Calculated properties

| Compound | Case | Functional | Remark | Adsorption energy before reaction (negative if bound) [eV] |
|---|---|---|---|---|
| bare Cu2O(111) | reaction AlMe3 → AlMe2* + Me* (dissociative adsorption), 1.24 nm² cell | RPBE//r2SCAN+rVV10 | not checked against measurements; includes a rearrangement of the surface; the reference surface relaxed to a lower form | -1.03 |